a CuInP2S6-type monolayer of CuLaP2Se6 (paraelectric reference structure, lattice constants of the ferroelectric phase) was studied in DFT (r2SCAN) (remark: not checked against measurements), where its total energy referenced to the polar configuration equals 165.62 meV per 10-atom cell.